Calculated properties

According to HSE06, a boron-on-fluorine substitution (B_F) in CaF2 (Fm-3m, No. 225) (remark: this charge state isn't settled) has a d_min(B–F), q = +4 of 1.38 Å, a displacement of B from the lattice site in charge state +4 of 0.66 Å, a d_min(B–F), q = +2 of 1.50 Å, a displacement of B from the lattice site in charge state +2 of 0.46 Å, a d_min(B–F), q = +1 of 1.40 Å and a displacement of B from the lattice site in charge state +1 of 0.55 Å.